{"formula": "Nb2O3 (niobium sesquioxide)", "sg": "#148", "xc": "r2SCAN+D3(BJ)-ATM", "volume per atom [A^3/atom]": 13.6}